With DFT (PBEsol), we obtain for intermetallic Ti2RuNiAl2 (P-6m2) an in-plane ρλ product of 12.47 10⁻¹⁶ Ω m², a product of resistivity and electron mean free path along the c direction of 9.418 10⁻¹⁶ Ω m², an isotropic Poisson ratio (VRH) of 0.363, a polycrystalline longitudinal elastic wave velocity v_l of 6.097 km/s, a polycrystalline transverse sound velocity of 2.829 km/s and a Debye characteristic temperature from elastic data of 393.1 K.

Calculations on Heusler ScNi2Sn with DFT (PBEsol) yield a λ_ep of 0.498 and an electronic mean free path ℓ at 300 K of 3.398 nm.

With hybrid DFT (HSE06), we obtain for intermetallic Zr2Zn (I4/mmm) (remark: without LO-TO splitting) a highest Γ-point phonon frequency of 205 cm-1.

With EV93, we obtain for LaScCu2O4 (lanthanum scandium copper oxide) (P-3m1) (remark: doubtful) a conduction-band effective mass of 1.25 mₑ.

Calculations on intermetallic TiSn (P6/mmm) with DFT (r2SCAN) yield a computed band gap E_g of 0.0 eV.

In the lab, unstrained SiC (8H, P63mc) shows a band gap of 2.86 eV (indirect, exciton gap). With hybrid DFT (HSE06), we obtain for 8H-SiC (P63mc) (ε_[0001] = -1.5%, uniaxial) a computed band gap E_g of 2.6 eV.

With DFT (PBEsol), we obtain for LaSc2InN4 (lanthanum scandium indium nitride) (Pmmm) a formation energy from the elements of -1.2 eV atom⁻¹.

With r²SCAN+SOC, we obtain for RbCrF6 (rubidium chromium fluoride) (R-3) ((0001) plane strained biaxially by -3.6%) a maximum atom-resolved spin moment of 1.023 Bohr magnetons and a maximum absolute site-resolved orbital moment m_orb of 0.004 Bohr magnetons.